Calculated properties

## O-vacancy–2F complex near the interface of a SiO2 overlayer on the polar Al0.25Ga0.75N faces, interface 1, a-SiO2 on the metal face of Al0.25Ga0.75N(0001), 1.0 Å into the SiO2
r2SCAN results
remark: one site in one model; one charge is only metastable; the same calculation in HSE06 missed its lab check
+1/0 trap level above the Al0.25Ga0.75N valence band edge: -1.19 eV

## Ga vacancy near the interface of Si3N4 on the polar faces of Al0.25Ga0.75N, 3.9 Å deep in Al0.25Ga0.75N from interface 2, the N-polar (000-1) face of Al0.25Ga0.75N in contact with Si3N4, 4-fold N coordinated
HISS results
remark: one site in one model; the same calculation in HSE06 missed its lab check
+1/0 trap level above the Al0.25Ga0.75N valence band edge: 1.53 eV

## an N vacancy with added Cl near the interface of Al2O3 on Al0.25Ga0.75N(0001), 1.5 Å into the Al0.25Ga0.75N from interface 1, the Ga face, (0001), of Al0.25Ga0.75N against Al2O3
r2SCAN results
remark: one site in one model; a metastable level in HSE06; the same calculation in HSE06 missed its lab check
+2/+1 trap level above the Al0.25Ga0.75N valence band edge: 2.81 eV
+1/0 trap level above the Al0.25Ga0.75N valence band edge: 2.72 eV